Task: estimate the r2SCAN + Landauer transport result for Cl at the Σ3 symmetric tilt GB (coherent twin, plane (112), axis [1-10]) in bcc W (substituting for W, 8.13 solute atoms per nm²) (remark: this method missed its lab check on pure metals' clean boundaries; the solute changed the boundary's structure; may not be converged).
Answer: ΔRA relative to the clean boundary 1.15 fΩ m², area-normalized resistance 2.14 fΩ m², mean reflection coefficient for electrons 64.2 % and area-normalized Landauer conductance 0.2999 ×10¹⁵ S/m²

Q: What does LAK + Landauer transport give for Ti substituting for Si at the (011) twin boundary in MnP-type NiSi (1.51 solute atoms per nm²) (remark: the same calculation in r2SCAN missed its lab check on pure metals' clean boundaries; the solute hardly binds there; the solute's site lies off the boundary plane; may not be converged)?
A: The ΔRA relative to the clean boundary is 0.050 fΩ m², the area-normalized resistance is 1.93 fΩ m², the mean reflection coefficient for electrons is 51.9 % and the area-normalized Landauer conductance is 0.2689 ×10¹⁵ S/m².

Q: What does r2SCAN + Landauer transport give for Ru at the (221)[1-10] Σ9 STGB of fcc Rh (substituting for Rh, 4.62 solute atoms per nm²) (remark: this method missed its lab check on pure metals' clean boundaries; may not be converged)?
A: The ΔRA relative to the clean boundary is 0.076 fΩ m², the area-normalized resistance is 0.480 fΩ m², the mean reflection coefficient for electrons is 52.0 % and the area-normalized Landauer conductance is 1.084 ×10¹⁵ S/m².

Task: estimate the PBEsol+SOC + Landauer transport result for Mg at the Σ3(112)[1-10] symmetric tilt GB in fcc Ir (substituting for Ir, 5.52 solute atoms per nm²) (remark: the same calculation in r2SCAN missed its lab check on pure metals' clean boundaries; may not be converged).
Answer: ΔRA relative to the clean boundary 0.479 fΩ m², area-normalized resistance 1.08 fΩ m², mean reflection coefficient for electrons 67.3 % and area-normalized Landauer conductance 0.6227 ×10¹⁵ S/m²